amorphous In-Ga-Zn oxide (In:Ga:Zn = 1:4:1), O atom (neighbours Ga at 1.83 Å (which has 5 O), Ga at 1.93 Å (6 O), Zn at 2.10 Å (4 O), Ga at 2.12 Å (5 O); 3.88 Å from the defect) at an O vacancy (charge +2; the missing O was bonded to 1 In, 1 Ga and 1 Zn; nearest metals Zn at 2.2 Å, In at 2.4 Å, Ga at 2.7 Å, Ga at 3.2 Å and Ga at 3.8 Å)
functional: r2SCAN
remark: such values missed their lab check; a learned potential made the glass; the sign means little, as η is near 1
¹⁷O quadrupole coupling C_Q (eQV_zz/h): -3.37 MHz
electric field gradient asymmetry parameter: 0.90

Si, Zn<sub>Si</sub>-Cu<sub>i</sub> complex, net spin 1 μB at charge 0 and 0 μB at charge -1
functional: DD-r²SCAN
remark: the carrier changes its orbital on the way; such barriers missed their lab check, and real ones can be far lower
classical electron capture barrier at charge 0 from the configuration coordinate diagram: 1.41 eV
Marcus activation energy for electron capture by the defect in charge state 0: 1.24 eV
Marcus hole-capture barrier, q = -1: 0.18 eV

the reaction Cu(acac)2(g) + SiH4(g) → Cu(s) + SiH3OC(CH3)(CHC(CH3)(O))(g) + CH3CHCH2(g) + 1/2 C2H4(g) + CO2(g), acac: acetylacetonate
functional: ωB97M-V with measured sublimation enthalpies
remark: this method missed its lab check
ΔH_298K for the reaction: -0.67 eV

the reaction SiH2Br* → SiHBr* + H* on Si-terminated Mo5Si3(110)
functional: rev-vdW-DF2
remark: this method missed its lab check
barrier height from the adsorbed reactant to the transition state: 0.76 eV

amorphous indium zinc oxide with an atomic In:Zn ratio of 1:3, In atom (bonded to 6 O at 2.07 to 2.37 Å), defect-free, quenched sample 6
functional: HSE06 on r²SCAN geometries
remark: such values missed their lab check, which had only other elements; a learned potential made the glass
¹¹⁵In quadrupole coupling C_Q (eQV_zz/h): -241 MHz

AlN (space group No. 186), cleavage fracture on a (10-10) plane decorated with Zn_Al substitutional defects, wurtzite structure, 1.62 Zn per nm² or 1 per 4 primitive cells of the plane, neutral cell, cut between atomic planes 1.79 Å apart, with Al and N outermost on both sides, with Zn in the crystal before cleaving
functional: r2SCAN
Zn Bader charge: 1.10 e
shortest Zn-N interatomic distance: 1.979 Å
local magnetic moment on Zn: 0.08 Bohr magnetons
dilation normal to the plane of the sheet: 0.04 Å

monoclinic HfO<sub>2</sub>, S<sub>O</sub>-Si<sub>Hf</sub> complex, charge +1, spin 1/2, on the O site with 4 Hf at a mean 2.20 Å, about C1 symmetry, nucleus: O with 3 Hf at 2.04 to 2.14 Å, 5.04 Å from the atom with the most spin
functional: HSE06
remark: this charge is never the stable one
isotropic hyperfine parameter a for ¹⁷O: -3.42 MHz
¹⁷O anisotropic hfi parameter (A∥ − a)/2: -3.12 MHz
C<sub>Q</sub>(¹⁷O): 0.79 MHz
asymmetry parameter η: 0.53
Voronoi spin population of the atom: 0.018 electrons
local s-channel spin population (PAW-sphere projection): 0.001 electrons

GaN(0001) (0.75 ML OH + 0.25 ML H<sub>2</sub>O, occupying all Ga top sites), etch step *Ga + *OH + HCl(g) + H2O(g) → *Ga-Cl + H2O(g) + H2O(g) (HCl turning OH into H2O, with H2O as the proton's relay), 1.05 nm² cell
functional: transition-state theory on HSE06-D3(BJ)//r²SCAN+rVV10
remark: not checked against measurements; a barrierless path may exist; the polar slab has an unscreened field; the products lie above the transition state; the saddle may be that of another motion; the surface is metastable, as it has a lower form
log10 of the rate constant (s⁻¹) from an intermediate at 25 °C: 2.2
log10 of the rate constant (s⁻¹) from an intermediate at 250 °C: 6.9
log10 of the rate constant (s⁻¹) from an intermediate at 600 °C: 9.5

amorphous indium zinc oxide with an atomic In:Zn ratio of 5:1, O atom (bonded to 2 In and 2 Zn; to 3 In and 1 Zn without the defect; 3.84 Å from the defect) at an O vacancy holding one H (charge -1; as H on metal; the missing O was bonded to 4 In; nearest metals In at 2.0 Å, In at 2.2 Å, In at 2.3 Å, In at 2.4 Å and Zn at 3.3 Å)
functional: LAK on r²SCAN geometries
remark: such values missed their lab check; a learned potential made the glass; it may ionize in a larger cell; metals trap two of the electrons, and in HSE06 such forms are almost never as stable as charge +1
¹⁷O quadrupole coupling C_Q (eQV_zz/h): -2.15 MHz

Al2O3 on Ga-terminated GaAs(001), Ga dangling bond (backed by two As and one O) (charge -1; 0.2 Å into the GaAs from the interface; nearest its centre are Ga at 0.0 Å, O at 2.3 Å and As at 2.6 Å) in a stack
functional: PBEsol on HSE06 geometries
remark: atoms' shifts narrowly missed their lab check; one small model of the interface; includes a wider rearrangement of the stack
change in initial-state Ga 2p binding energy caused by the defect at one atom 0.0 Å from its centre: -0.70 eV
change in initial-state O 1s binding energy caused by the defect at one atom 2.3 Å from its centre: -0.71 eV
change in initial-state As 3d binding energy caused by the defect at one atom 2.6 Å from its centre: -0.28 eV
change in initial-state As 3d binding energy caused by the defect at one atom 2.7 Å from its centre: -0.43 eV
change in initial-state O 1s binding energy caused by the defect at one atom 3.0 Å from its centre: -0.51 eV
change in initial-state Al 2p binding energy caused by the defect at one atom 3.1 Å from its centre: -0.90 eV

hydroxylated α-Al<sub>2</sub>O<sub>3</sub>(1-102) with 4.1 terminal and 4.1 bridging OH per nm², ordered monolayer of the silanetriol C10H7F17O3Si (O-H* + R-Si(OH)3 → O-Si(OH)2R* + H2O, R = 1H,1H,2H,2H-perfluorodecyl), 2.74 molecules per nm², 2 per cell
functional: rev-vdW-DF2
remark: this kind of calculation missed its lab check; the silanes aren't cross-linked
monolayer thickness d between the uppermost atoms of the uncoated substrate and of the molecules, neglecting H: 11.7 Å

step SiH<sub>4</sub>* + Cl* -> SiH<sub>3</sub>* + HCl* on Si-terminated tetragonal MoSi<sub>2</sub>(112) at 8.1 Cl per nm² precoverage, 1.24 nm² cell
functional: optB88-vdW//rev-vdW-DF2
remark: the same calculation in rev-vdW-DF2 missed its lab check on clean surfaces' barriers; the surface itself rearranges; the layer has a lower arrangement that the search missed; the barrier may be too high, as the path starts above the reactants' lowest state; the layer rearranges into a higher form than its reference, and a lower one may exist; may include a further rebuilding of the surface
activation energy E<sub>a</sub> (reference: reactants adsorbed separately): 2.15 eV

aqueous oxidation of the Si-Si bond of SiH(OSiH3)2-SiH3 (a cluster model of silicon's native oxide) by H2O2 with F⁻, 3 further explicit waters, etchant at 1 mol/L, its parts already together, multistep oxidation
functional: ωB97M-V/SMD//B3LYP-D4
remark: this method missed its lab check
gas-phase electronic contribution to ΔG‡ at 25 °C: -50.0 kJ/mol
implicit solvation contribution to the free energy barrier at 25 °C: 69.5 kJ/mol
zero-point correction to the Gibbs free energy barrier at 25 °C: -2.1 kJ/mol
thermal enthalpy contribution to ΔG‡ at 25 °C: -0.2 kJ/mol
activation entropy term −TΔS‡ at 25 °C: 56.2 kJ/mol

hexagonal La<sub>2</sub>O<sub>3</sub>, Co<sub>La</sub> defect, charge 0, spin 2, about Cs symmetry, nucleus: O with 1 Co at 1.95 Å and 3 La at 2.35 to 2.36 Å, 1.95 Å from the atom with the most spin
functional: r²SCAN on HSE06 geometries
C<sub>Q</sub>(¹⁷O): -3.14 MHz
Voronoi spin population of the atom: 0.179 electrons

the transition state of the gas-phase protolysis MoH2(EtCp)2 + HI → MoH2(EtCp)I + EtCpH, singlet path; EtCpH: 1-ethylcyclopentadiene
functional: ωB97X-D3(BJ)
forming H–C bond length: 2.09 Å
Mayer bond order of the forming H-C bond: 0.10

antiferrodistortive SrTiO<sub>3</sub>, Mg<sub>Ti</sub>-H<sub>i</sub> complex, charge 0, spin 1/2, about C1 symmetry, nucleus: O with 2 Ti at 1.95 to 1.98 Å and 3 Sr at 2.61 to 2.77 Å, 2.68 Å from the atom with the most spin
functional: DD-PBE0 on HSE06 geometries
remark: this charge is never the stable one; some of the distortion may be the host's own
isotropic hyperfine parameter a for ¹⁷O: -7.38 MHz
¹⁷O anisotropic hfi parameter (A∥ − a)/2: -10.1 MHz
C<sub>Q</sub>(¹⁷O): -1.41 MHz
Voronoi spin population of the atom: 0.059 electrons